Simulation summary

1. rhombohedral Ca₂Cu₃Si (R-3m): PET-MAD-S 1.6 (machine-learned potential) arithmetic mean of the Voigt and Reuss shear moduli 36.81 GPa, Young's modulus E in the Hill approximation 94.46 GPa, single-crystal elastic constant C11 132.4 GPa, single-crystal elastic constant C12 42.06 GPa, single-crystal elastic constant C13 45.62 GPa, single-crystal elastic constant C33 121.8 GPa
2. cubic MgHfIrTl (F-43m): LDA arithmetic mean of the Voigt and Reuss shear moduli 31.43 GPa, Young's modulus E in the Hill approximation 88.60 GPa, single-crystal elastic constant C11 167.0 GPa, single-crystal elastic constant C12 160.6 GPa, single-crystal elastic constant C44 89.86 GPa
3. monoclinic PtTeSe₄ (C2/m): r2SCAN+rVV10 arithmetic mean of the Voigt and Reuss shear moduli 16.40 GPa, Young's modulus E in the Hill approximation 42.60 GPa, Voigt-Reuss-Hill Poisson ratio ν_VRH 0.299
4. VPd2Ni2 (C2/m): PET-OMat-S (machine-learned potential) arithmetic mean of the Voigt and Reuss shear moduli 64.13 GPa, Young's modulus E in the Hill approximation 172.2 GPa, Voigt-Reuss-Hill Poisson ratio ν_VRH 0.343, longitudinal wave speed cL in a polycrystal 5.248 km/s, vt (polycrystal) 2.568 km/s, θD from the mean sound velocity 365.1 K
5. hexagonal KLaS₂ (P6₃/mmc): LDA arithmetic mean of the Voigt and Reuss shear moduli 24.83 GPa, Young's modulus E in the Hill approximation 62.82 GPa, single-crystal elastic constant C11 87.21 GPa, single-crystal elastic constant C12 31.69 GPa, single-crystal elastic constant C13 25.82 GPa
6. tetragonal Ti₈Hg (I4/mmm): PET-MAD-S 1.6 (machine-learned potential) arithmetic mean of the Voigt and Reuss shear moduli 46.43 GPa, Young's modulus E in the Hill approximation 121.2 GPa, single-crystal elastic constant C11 183.1 GPa, single-crystal elastic constant C12 49.52 GPa, single-crystal elastic constant C13 86.35 GPa, single-crystal elastic constant C33 123.4 GPa
7. tetragonal Ti₃CuAl₂ (P4/mmm): MACE-MPA-0 (machine-learned potential) arithmetic mean of the Voigt and Reuss shear moduli 58.43 GPa, Young's modulus E in the Hill approximation 151.6 GPa, single-crystal elastic constant C11 190.9 GPa, single-crystal elastic constant C12 77.21 GPa, single-crystal elastic constant C13 106.0 GPa, single-crystal elastic constant C33 163.4 GPa
8. hexagonal Ca₃SeC₃ (P-6m2): SevenNet-l3i5 (machine-learned potential) arithmetic mean of the Voigt and Reuss shear moduli 25.45 GPa, Young's modulus E in the Hill approximation 65.93 GPa, single-crystal elastic constant C11 90.80 GPa, single-crystal elastic constant C12 48.55 GPa, single-crystal elastic constant C13 23.00 GPa, single-crystal elastic constant C33 112.5 GPa
9. Ti2CuAl9 (P-3m1): PET-OMat-S (machine-learned potential) arithmetic mean of the Voigt and Reuss shear moduli 48.92 GPa, Young's modulus E in the Hill approximation 125.8 GPa, single-crystal elastic constant C11 177.4 GPa, single-crystal elastic constant C12 62.46 GPa, single-crystal elastic constant C13 62.24 GPa, single-crystal elastic constant C33 152.4 GPa
10. SnGe8C (R3m): PET-OMAD-S (machine-learned potential) arithmetic mean of the Voigt and Reuss shear moduli 31.69 GPa, Young's modulus E in the Hill approximation 82.12 GPa, single-crystal elastic constant C11 107.4 GPa, single-crystal elastic constant C12 44.10 GPa, single-crystal elastic constant C13 40.86 GPa, single-crystal elastic constant C33 139.9 GPa
11. tetragonal LaAu₄Ag₂ (I4/mmm): PET-MAD-S 1.6 (machine-learned potential) arithmetic mean of the Voigt and Reuss shear moduli 28.07 GPa, Young's modulus E in the Hill approximation 76.61 GPa, single-crystal elastic constant C11 130.8 GPa, single-crystal elastic constant C12 82.88 GPa, single-crystal elastic constant C13 64.97 GPa, single-crystal elastic constant C33 163.7 GPa
12. HfTaMo2C4 (Cmmm): SevenNet-l3i5 (machine-learned potential) arithmetic mean of the Voigt and Reuss shear moduli 120.0 GPa, Young's modulus E in the Hill approximation 315.5 GPa, Voigt-Reuss-Hill Poisson ratio ν_VRH 0.315, longitudinal wave speed cL in a polycrystal 6.301 km/s, vt (polycrystal) 3.272 km/s, θD from the mean sound velocity 488.7 K
13. monoclinic AgAl₅ (P2/m): PET-OMat-S (machine-learned potential) arithmetic mean of the Voigt and Reuss shear moduli 20.09 GPa, Young's modulus E in the Hill approximation 55.68 GPa, Voigt-Reuss-Hill Poisson ratio ν_VRH 0.386, longitudinal wave speed cL in a polycrystal 5.175 km/s, vt (polycrystal) 2.234 km/s, θD from the mean sound velocity 294.0 K
14. tetragonal Zr₂PdNi₃In₂ (P-4m2): MACE-MPA-0 (machine-learned potential) arithmetic mean of the Voigt and Reuss shear moduli 35.25 GPa, Young's modulus E in the Hill approximation 96.63 GPa, single-crystal elastic constant C11 193.7 GPa, single-crystal elastic constant C12 63.87 GPa, single-crystal elastic constant C13 113.2 GPa, single-crystal elastic constant C33 152.7 GPa
15. orthorhombic HfSn₂GeO₈ (Cmm2): SevenNet-l3i5 (machine-learned potential) arithmetic mean of the Voigt and Reuss shear moduli 93.81 GPa, Young's modulus E in the Hill approximation 241.8 GPa, Voigt-Reuss-Hill Poisson ratio ν_VRH 0.289, longitudinal wave speed cL in a polycrystal 6.642 km/s, vt (polycrystal) 3.618 km/s, θD from the mean sound velocity 526.2 K
16. orthorhombic In₃P₂As (Pmm2): PET-OMAD-S (machine-learned potential) arithmetic mean of the Voigt and Reuss shear moduli 29.24 GPa, Young's modulus E in the Hill approximation 75.66 GPa, Voigt-Reuss-Hill Poisson ratio ν_VRH 0.294, HV (empirical estimate) 4.415 GPa, longitudinal wave speed cL in a polycrystal 4.448 km/s, vt (polycrystal) 2.403 km/s